| Formula | Symmetry | Case | Method | Remark | Result |
|---|---|---|---|---|---|
| a-InGaZnO4 | - | O atom (of a hydroxyl; neighbours Zn at 2.01 Å (which has 4 O), Zn at 2.02 Å (5 O), In at 2.17 Å (6 O); H at 1.002 Å; 1.0 Å from the defect) at an O vacancy holding two H (charge +2; as one H on metal and a hydroxyl; the missing O was bonded to 1 In, 1 Ga and 1 Zn; nearest metals Ga at 1.8 Å, In at 2.4 Å, Zn at 2.5 Å, Zn at 3.0 Å and Ga at 3.6 Å) | r2SCAN | such values missed their lab check; a learned potential made the glass | ¹⁷O NMR quadrupolar coupling parameter C_Q -4.45 MHz; ηQ 0.30 |
| rearranged form of amorphous SiO2 with OH, after adsorbing 4.1 HCl per nm² | - | removal of one surface atom as H2O(g), 1.45 nm² cell | RPBE//r²SCAN+rVV10 | not checked against measurements; a rebuilt layer, which a real surface needn't reach; an upper bound; one patch of a glass that a learned potential made | energy of removal at the most favourable site found, using surface ligands where any are needed 0.52 eV |
| clean Si(100)-p(2×2) surface with asymmetric dimers | - | C atom (bonded to 3 H and C; C-C 1.53 Å; one of 2 alike) of intact adsorbed GaEt3, at a coverage of 0.85/nm² | r²SCAN+rVV10 | at best metastable, as a reacted form is lower | interatomic distance between bonded C and H atoms 1.10 angstrom; Δz above the uppermost heavy atom of the adsorbate-free surface 1.9 angstrom |
| monoclinic HfO2 | P21/c | vacancy of Hf next to interstitial H, charge -1, at a 3-fold site of O, C1 symmetry, local vibrational mode: the highest of 3, mainly a stretch of O-H | r2SCAN | the structure may be metastable in r2SCAN; the structure changed as it relaxed | harm. freq. 3627 cm^-1; ω_harm (defect H → D) 2641 cm^-1; harmonic wavenumber after ¹⁶O → ¹⁸O isotopic substitution of one oxygen atom 0.97 Å from the defect's hydrogen 3615 cm^-1 |
| 1,3-cyclohexadiene on the Ru(10-11) surface | - | chd: 1,3-cyclohexadiene | rev-vdW-DF2 | this method missed its lab check; some starts fell apart, so it may be short-lived | E_ads (negative if bound) -2.73 eV; formation energy relative to CH4(g) and H2(g) 3.82 eV |